Simulation summary

| compound | symmetry | system | functional | remark | DOS within ~0.2 eV of E_F [states/eV per atom] |
|---|---|---|---|---|---|
| MgZnIn | #187 | (11-20) face, t_film = 9.3 Å | r2SCAN+SOC | doubtful | 0.438 |